formula; system; theory; remark; isotropic ¹¹⁵In HFCC [MHz]; weakest principal hyperfine coupling to the indium-115 nucleus [MHz]; ¹¹⁵In A-tensor principal value (middle by absolute value) [MHz]; principal hyperfine parameter Aii of ¹¹⁵In (largest in magnitude) [MHz]
amorphous InGaZnO4 of low density (5.53 g/cm³); "In atom (neighbours O at 2.07, 2.07, 2.15, 2.16 and 2.29 Å; nearest metal Ga at 2.91 Å; 2.43 Å from the defect) at an O vacancy (charge +1; the missing O was bonded to 3 In; nearest metals In at 2.1 Å, In at 2.3 Å, In at 2.4 Å, Ga at 3.6 Å and Zn at 3.7 Å)"; DFT (r2SCAN); "not checked against measurements; a learned potential made the glass; this method's Ga and In couplings were 30 to 70% too small in two measured radicals; the isotropic part lacks core polarization; this form is never the stable one in HSE06"; 131; 126; 128; 139